Calculated properties

NbRbSe₃ [Cmc2₁], biaxially strained by +1% in the (001) plane; GGA-PBEsol (remark: without LO-TO splitting); highest phonon wavenumber at q = 0 (without LO–TO splitting): 314 cm⁻¹
AgNbO₄Rb₂ [I4̄]; SCAN+rVV10; volume: 19 Å³/atom
AsCuS [P3̄m1], biaxially strained by -2.4% in the (101̄0) plane; GGA-PBEsol (remark: without LO-TO splitting); highest phonon wavenumber at q = 0 (without LO–TO splitting): 371 cm⁻¹
BaGa₂LuPd₂ [P3̄m1]; r²SCAN; phonon-limited in-plane resistivity ρ_ab at 300 K: 29.12 μΩ cm; c-axis electron-phonon resistivity at 300 K: 127.6 μΩ cm; EPC constant λ: 0.580; electron mean free path at 300 K: 4.017 nm
OScZr [P4/nmm]; GGA-PBEsol; volume: 15 Å³/atom
AgAuCaMg [F4̄3m]; MS0; volume: 21 Å³/atom
Li₂NaO₃ [R32]; r²SCAN; formation energy from the elements: -1.3 eV per atom
wolframite nickel(II) tungstate, biaxially strained by -3% in the (100) plane; HSE (remark: not the ground state); frequency of the lowest Γ-point optical mode (negative values denote imaginary frequencies): 103.9 cm⁻¹
SnPt2S2Se4 [C2]; r2SCAN+D3(BJ); formation energy from the elements: -0.5 eV per atom
OPScZn [P4/nmm]; AM05; m_e*: 1.22 m₀
NbPt [Pmma], -1.6% uniaxial strain along [001]; SG4; electronic density of states near the Fermi level (within about 0.2 eV): 0.811 states/eV per atom; mean Fermi velocity ⟨v_F⟩: 4.232 10⁵ m/s; strain energy per atom: 4.665 meV/atom; stress along the uniaxial loading direction (positive for tension): -5.833 GPa
OSb₂Sr₄ [I4mm], uniaxial [001] strain of +1%; GGA-PBEsol (remark: without LO-TO splitting); highest phonon wavenumber at q = 0 (without LO–TO splitting): 293 cm⁻¹